DFT results

When LiSb3O8 (space group P21/c) (at 3 GPa) is calculated with PBEsol, the electron band mass is 0.31 m_e.
We ran PBE on MgCdZnO<sub>3</sub> (magnesium cadmium zinc oxide) (space group No. 156) (-3% biaxial strain in the (0001) plane, other dimensions held) and found that its electron band mass is 0.23 m_e.